Calculated properties

With PET-OMat-S (machine-learned potential), we obtain for Ca2RuPdZn in #44 (remark: without LO-TO splitting) a top zone-centre optical mode of 230 1/cm.
Calculations on LiGeBiS3 in #156 with MACE-MPA-0 (machine-learned potential) (remark: without LO-TO splitting) yield a top zone-centre optical mode of 294 1/cm.
Calculations on Au7Cu in #139 with DFT-PBEsol (remark: without LO-TO splitting) yield a top zone-centre optical mode of 162 1/cm.
Calculations on CdHgZnS3 in P3m1 with DFT (LDA) (remark: without LO-TO splitting) yield a top zone-centre optical mode of 352 1/cm.
With DFT-PBEsol, we obtain for alpha-niobium dioxide (remark: without LO-TO splitting) a top zone-centre optical mode of 747 1/cm.
With vdW-DF, we obtain for HfPd2O6 in P-31m (remark: without LO-TO splitting) a top zone-centre optical mode of 670 1/cm.
With PET-MAD-S 1.6 (machine-learned potential), we obtain for BeMg2Te2Se in #8 (remark: without LO-TO splitting) a top zone-centre optical mode of 475 1/cm.
With PET-MAD-S 1.6 (machine-learned potential), we obtain for rubidium hexafluorotantalate (RbTaF6) in #166 (remark: without LO-TO splitting) a top zone-centre optical mode of 687 1/cm.
With DFT-PBEsol, we obtain for NbAlN in #129 (remark: without LO-TO splitting) a top zone-centre optical mode of 554 1/cm.
Calculations on NiCuAl2 in Cmme with DFT-HSE06 (remark: without LO-TO splitting) yield a top zone-centre optical mode of 434 1/cm.
Calculations on indium(I) bromide (InBr) in #63 (-4.5% equibiaxial strain in (010), other strain components zero) with PET-OMAD-S+D3(BJ) (machine-learned potential) (remark: without LO-TO splitting) yield a top zone-centre optical mode of 126 1/cm.
With EAM (force field), we obtain for Co4Pd3Ni2 in #12 (remark: without LO-TO splitting) a top zone-centre optical mode of 257 1/cm.